DFT results

## InScN2 [P3m1]
DFT (LDA) results
m_e*: 0.22 mₑ